DFT results

1. MgAsSe2Br (C2/m): PET-OMat-S (machine-learned potential) lowest zone-centre optic mode frequency (negative when imaginary) 36.87 cm^-1, average κ_L at 300 K 1.253 W m-1 K-1, κ_l,avg (300 K, no isotope scattering) 1.263 W m-1 K-1
2. ordered BaAs0.25P2.75 (P1, #1): PET-OMat-S (machine-learned potential) lowest zone-centre optic mode frequency (negative when imaginary) 48.42 cm^-1
3. In2S2Se (Imm2): GGA-PBEsol lowest zone-centre optic mode frequency (negative when imaginary) 10.73 cm^-1
4. Rb2BiOF5 (I4mm, #107): PBE0 lowest zone-centre optic mode frequency (negative when imaginary) -31.37 cm^-1
5. Sc2FeAuC (P4/mmm, #123), at 4 GPa: GGA-PBEsol lowest zone-centre optic mode frequency (negative when imaginary) 64.71 cm^-1
6. GaB2As2Sb (P3m1): r²SCAN lowest zone-centre optic mode frequency (negative when imaginary) 70.44 cm^-1, average κ_L at 300 K 51.16 W m-1 K-1, κ_L (⊥ c, 300 K) 58.34 W m-1 K-1, lattice thermal conductivity in the c direction at 300 K 36.80 W m-1 K-1, κ_l,avg (300 K, no isotope scattering) 53.74 W m-1 K-1
7. CaAgSn3 (I4mm, #107): r²SCAN lowest zone-centre optic mode frequency (negative when imaginary) 19.25 cm^-1
8. CoNi2Cu (P4/mmm), on the lattice of CoPt2Cu: r²SCAN lowest zone-centre optic mode frequency (negative when imaginary) 95.41 cm^-1
9. LaY2Ga (Pmm2): GGA-PBEsol lowest zone-centre optic mode frequency (negative when imaginary) 84.39 cm^-1
10. AlB7N8 (P3m1, #156), +0.5% biaxial strain in the (0001) plane: GGA-PBEsol lowest zone-centre optic mode frequency (negative when imaginary) 128.2 cm^-1, average κ_L at 300 K 247.7 W m-1 K-1, κ_L (⊥ c, 300 K) 318.1 W m-1 K-1, lattice thermal conductivity in the c direction at 300 K 106.9 W m-1 K-1, κ_l,avg (300 K, no isotope scattering) 326.9 W m-1 K-1
11. SrPbC4N4S4 (C2, #5): GGA-PBEsol lowest zone-centre optic mode frequency (negative when imaginary) 37.48 cm^-1, average ε_∞ 4.617, n_∞ (orientational average) 2.149
12. KCa2InCl6 (R3, #146): GGA-PBEsol lowest zone-centre optic mode frequency (negative when imaginary) 51.67 cm^-1, average ε_∞ 3.121, n_∞ (orientational average) 1.767, birefringence Δn (n_e − n_o) -0.024